transition-state theory on rev-vdW-DF2//r2SCAN+rVV10 (no better than guessing on published processes) run on bare Ru(0001) vs. a-SiO2 (4.1 OH/nm²), initial uptake of bis(acetylacetonato)dicarbonylruthenium after the inhibitor (dimethylamino)trimethylsilane (100 Pa; a layer with a one-molecule gap in each cell wherever it stays), precursor at 10 Pa (remark: this method missed its lab check on sticking probabilities; first steps on ideal surfaces, not a film's selectivity; one patch of a glass that a learned potential made; the slab has a lower form; this approach missed its lab check on selectivity; uptake on Ru(0001) may be too high; uptake on SiO2 is rough) finished: base-10 logarithm of the uptake rate on Ru(0001) relative to SiO2 at 150 °C = 20.7, base-10 logarithm of the uptake rate on Ru(0001) relative to SiO2 at 250 °C = 18.2